[DFT (r2SCAN)] La-Ir-Pd-Al compound La2Ir3PdAl4 [P-4m2, No. 115]: La 5d partial density of states at the Fermi level per eV per La atom = 0.81, La 4f partial density of states at the Fermi level per eV per La atom = 0.096, Ir 5d partial density of states at the Fermi level per eV per Ir atom = 0.44, Pd 4d partial density of states at the Fermi level per eV per Pd atom = 0.17, Al 3p partial density of states at the Fermi level per eV per Al atom = 0.50
[DFT (r2SCAN)] Ca3Pt3Cu [Cmcm]: Ca 3d partial density of states at the Fermi level per eV per Ca atom = 0.24, Pt 5d partial density of states at the Fermi level per eV per Pt atom = 0.22, Cu 3d partial density of states at the Fermi level per eV per Cu atom = 0.13
[DFT (r2SCAN)] strontium platinum phosphide (Sr2PtP3) [Fmmm, No. 69]: R(450 nm) = 38 %, R(550 nm) = 42 %, R(633 nm) = 39 %, R(650 nm) = 38 %
[DFT (r2SCAN)] vanadium ruthenium silicide (V5RuSi2) [P-4m2, No. 115]: formation energy per atom = -0.63 eV/atom
[r2SCAN+U+rVV10] CsBiCo2Cl8 [R-3]: largest local spin moment inside an integration sphere = 2.55 Bohr magnetons
[DFT (r2SCAN)] Ca4Ge5Si2 [P2/m, No. 10]: resistivity × MFP, worst axis = 28.7 ×10⁻¹⁶ Ω m²
[DFT (r2SCAN)] KLaP2S6 [P21/c, No. 14]: compression modulus = 25 GPa
[r2SCAN+rVV10] C10H20CaN2O8S2 [P-1, No. 2]: in-plane electron effective mass = 6.3 m_0, n-type DOS effective mass = 9.0 m_0, CB effective density of states at 300 K = 6.8e+20 per cm³, splitting between the lowest and second-lowest conduction bands = 0.03 eV, effective mass of a hole (m*h) = 29 m_0, hole mass mh along the layers = 44 m_0
[r2SCAN+rVV10] Ba2GeSbTe5 [Cmc21]: Sb quadrupolar coupling constant CQ (absolute value) = 131 MHz, highest NQR transition frequency for Sb = 37.0 MHz
[DFT (r2SCAN)] potassium manganese sulfide (K2Mn3S4) [P2/c, No. 13]: shortest Mn–S bond length = 2.39 Å, shortest K–S bond length = 3.31 Å
[hybrid DFT (HSE06)] C10H11Cl5N2Re [P21/m, No. 11]: computed smallest direct band-gap energy Eg,dir = 2.92 eV
[DFT (r2SCAN)] potassium palladium hydride (K2PdH4) [I4/mmm, No. 139]: H quadrupolar coupling constant CQ (absolute value) = 0.067 MHz, highest NQR transition frequency for H = 0.051 MHz